Crystal  Symmetry  Method  Energy of mixing from Nb2AlC and Nb2SiC in the P63/mmc structure [meV/atom]
Nb6AlSi2C3  Cmcm, #63  PBEsol  10.80